[r2SCAN+rVV10] Cl-terminated Si(001)-(2×1) under +3.0% biaxial strain, reaction H2(g) + Cl* → H* + HCl(g) (exchange with a surface group; the two bonds swap partners) at a surface Si atom, surface cell area 2.51 nm²: transition-state interatomic distance of the H–Si bond made in the reaction = 1.72 Å, transition-state interatomic distance of the H–Cl bond made in the reaction = 1.79 Å, R(H-H) in the transition-state geometry, bond broken = 0.88 Å, transition-state interatomic distance of the Si–Cl bond broken in the reaction = 2.63 Å, νi(TS), lower bound = 620 1/cm